When YbCrO3 orthochromite is calculated with r2SCAN, the Yb-projected spin moment magnitude from a calculation with spin-orbit coupling is 0.76 Bohr magnetons and the Cr-projected spin moment magnitude from a calculation with spin-orbit coupling is 2.25 Bohr magnetons.
When ZnIn2S4 (space group R3m, No. 160) is calculated with r2SCAN+rVV10, the calculated monolayer band gap is 0.00 eV.
We ran r2SCAN+rVV10 on the (10-11) surface of AlGeTe3 (space group P-31m) (ending in Te over Al) and found that its occupied surface-state level above the bulk VBM is 0.18 eV and its mean of the two principal surface stresses (tension positive) is 0.3 N/m.
We ran r2SCAN+rVV10 on a neutral vacant Y site (Va_Y) in Y3NTe3 (space group P2_1/c, No. 14) (4e (0.34, 0.09, 0.8), Y-rich environment) and found that its ΔEf without atomic relaxation is 7.79 eV.